Simulation summary

[transition-state theory on optB88-vdW//r2SCAN+rVV10] θ-TaN(0001), with a full layer of NH in the places of the next N, reaction N-H* + Hf(NMe2)4 → N-Hf(NMe2)3* + HNMe2 (Hf(NMe2)4 = tetrakis(dimethylamido)hafnium), 0.89 nm² cell, gas at 10 Pa (remark: r2SCAN+rVV10 missed its lab check on sticking probabilities; crowded by its periodic images; its electronic state is in doubt): log10 of the reaction probability at 250 °C = -9.6
[transition-state theory on r2SCAN+rVV10] NH₂/NH-terminated amorphous Si₃N₄ (4.3 NH₂/nm², 4.3 NH/nm²), bis(N,N'-diisopropylacetamidinato)cobalt adsorbed, supercell area 2.33 nm², p_gas = 10 Pa (remark: not checked against measurements; one patch of a glass that a learned potential made; the slab has a lower form): log10 of the equilibrium site occupancy (fraction of sites) by the intact molecule at 250 °C, neglecting reactions = -4.2
[transition-state theory on rev-vdW-DF2//r2SCAN+rVV10] clean TiN(100), reaction [CH3O3S]* + Ru(tmm)(CO)3 → [CH3O3S]Ru(tmm)(CO)2* + CO (Ru(tmm)(CO)3 = tricarbonyl(trimethylenemethane)ruthenium) at a full inhibitor layer of methanesulfonic acid (bound by MeSO3H → CH3SO3* + ½ H2; 5.6 per nm²), supercell area 1.78 nm², p_gas = 10 Pa (remark: not checked against measurements; its electronic state is in doubt; with estimated vibrations): lg(r_net / s⁻¹) per site, competing pathways excluded, T = 150 °C = -20.9, lg(r_net / s⁻¹) per site, competing pathways excluded, T = 250 °C = -17.3, lg(r_net / s⁻¹) per site, competing pathways excluded, T = 350 °C = -14.9
[transition-state theory on rev-vdW-DF2//r2SCAN+rVV10] bare Ru(0001), reaction HfCp2Me2 → C12H15Hf* + H* (by C-H scission; HfCp2Me2 = bis(cyclopentadienyl)dimethylhafnium) at a full inhibitor layer of acetylacetone (enol) (bound by Hacac → C5H7O2* + ½ H2; 2.5 per nm²), 1.57 nm² cell, gas at 10 Pa (remark: not checked against measurements; the inhibitors move aside, over an unknown barrier; with estimated vibrations): lg(k/s⁻¹) for the reaction starting from the adsorbed state, 250 °C = -2.6
[transition-state theory on rev-vdW-DF2//r2SCAN+rVV10] bare W(110), H2 adsorbed on a full inhibitor layer of C6H6 (bound by C6H6 → C6H5* + ½ H2; 2.7 per nm²), 1.48 nm² cell, gas at 10 Pa (remark: r2SCAN+rVV10 missed its lab check on layers' densities and losses): log10 of the equilibrium site occupancy (fraction of sites) by the intact molecule at 250 °C, neglecting reactions = -7.9
[transition-state theory on optB88-vdW//r2SCAN+rVV10] amorphous SiO₂ with 4.1 OH/nm², reaction [C2H3O2]* + RuCpEt(CO)2 → [C2H3O2]Ru(C5H5)Et(CO)* + CO (RuCpEt(CO)2 = dicarbonyl(cyclopentadienyl)(ethyl)ruthenium) at a full inhibitor layer of acetic acid (bound by AcOH + OH* → C2H3O2* + H2O; 3.4 per nm²), less one molecule per cell,, supercell area 1.45 nm², p_gas = 10 Pa (remark: not checked against measurements; an unconfirmed saddle; one patch of a glass that a learned potential made; the slab has a lower form; with estimated vibrations): lg(r_net / s⁻¹) per site, competing pathways excluded, T = 150 °C = -18.6, lg(r_net / s⁻¹) per site, competing pathways excluded, T = 250 °C = -15.3, lg(r_net / s⁻¹) per site, competing pathways excluded, T = 350 °C = -13.0
[optB88-vdW//r2SCAN+rVV10] bare Mo(110) slab, reaction [C8H17O3P]H* + MoO2Cl2 → [C8H17O3P]MoOCl2(OH)* at a full inhibitor layer of octylphosphonic acid (bound by OctPO3H2 → PC8H18O3* + ½ H2; 5.9 per nm²), less one molecule per cell,, supercell area of 1.54 nm² (remark: not checked against measurements; an unconfirmed saddle; other bonds change too; the reference layer relaxed to a lower form): transition-state energy relative to the separated reactants = 0.13 eV, activation barrier from the adsorbed state = 1.11 eV
[optB88-vdW//r2SCAN+rVV10] wurtzite CoO(0001) with 5.7 bridging OH per nm² (a model of native cobalt oxide), reaction O-[C6H11]* + MoCl5 → O-MoCl4* + [C6H11]Cl* at a full inhibitor layer of 3-hexyne (bound by hexyne + H* → C6H11*; 2.8 per nm²), supercell area of 1.40 nm² (remark: not checked against measurements; a higher saddle may lie on the way; an unconfirmed saddle; other bonds change too; the adsorbed precursor is ionized, so this holds only at about one per cell; this method nearly closes the oxide's gap): activation barrier from the adsorbed state = 2.67 eV
[transition-state theory on rev-vdW-DF2//r2SCAN+rVV10] 4H-SiC(0001):H (one Si–H bond per topmost Si), reaction Ru(tmm)(CO)3 → Ru(tmm)(CO)2* + CO (Ru(tmm)(CO)3 = tricarbonyl(trimethylenemethane)ruthenium), supercell area 0.98 nm², p_gas = 10 Pa (remark: this method missed its lab check on sticking probabilities; on the hexagonally stacked one of this polytype's two terraces): Arrhenius activation energy of the reaction from the adsorbed state at 250 °C = 1.88 eV, lg(k/s⁻¹) for the reaction starting from the adsorbed state, 250 °C = -4.1, log10(k_rev/s⁻¹) at 250 °C = 6.3, log10 of the reaction probability at 250 °C = -18.9
[transition-state theory on r2SCAN+rVV10] bare Pt(111) slab, reaction Ru(tmm)(CO)3 → C7H5O3Ru* + H* (by C-H scission; Ru(tmm)(CO)3 = tricarbonyl(trimethylenemethane)ruthenium) at a full inhibitor layer of butanal (bound by butanal → C4H7O* + ½ H2; 5.4 per nm²), supercell area 1.67 nm², p_gas = 10 Pa (remark: not checked against measurements; a higher saddle may lie on the way; an unconfirmed saddle; the inhibitors move aside, over an unknown barrier; the reference layer relaxed to a lower form; with estimated vibrations): Arrhenius activation energy of the reaction from the adsorbed state at 250 °C = 2.92 eV, log10 of the pre-exponential factor for the reaction from the adsorbed state in s⁻¹ at 250 °C = 11.8, lg(k/s⁻¹) for the reaction starting from the adsorbed state, 250 °C = -16.4, log10(k_rev/s⁻¹) at 250 °C = 5.3, log10 of the reaction probability at 250 °C = -31.3
[transition-state theory on optB88-vdW//r2SCAN+rVV10] disordered RuO₂ layer on Ru(0001), with 3.8 OH per nm² (a model of ruthenium's native oxide), reaction O-H* + Hf(NEtMe)4 → O-Hf(NEtMe)3* + HNEtMe (Hf(NEtMe)4 = tetrakis(ethylmethylamido)hafnium), supercell area 1.57 nm², p_gas = 10 Pa (remark: r2SCAN+rVV10 missed its lab check on sticking probabilities; a lower path may exist; a lower, reacted state exists; a structure isn't fully relaxed; assumes that the by-product leaves before the product settles; its electronic state is in doubt; one patch of a glass that a learned potential made; with estimated vibrations): log10(k_rev/s⁻¹) at 250 °C = 7.1
[HSE06-D3(BJ)//r2SCAN+rVV10] GaN(0001) with 3/4 ML OH and 1/4 ML H₂O on the top-layer Ga atoms, reaction O-H* + Hf(NMe2)4 → O-Hf(NMe2)3* + HNMe2 (with further changes of bonds; Hf(NMe2)4 = tetrakis(dimethylamido)hafnium), supercell area of 1.05 nm² (remark: not checked against measurements; other bonds change too; the gaseous product is hardly bound there; the polar slab has an unscreened field; the slab has a lower form): reaction energy with the products still adsorbed, referenced to the separated reactants = -2.35 eV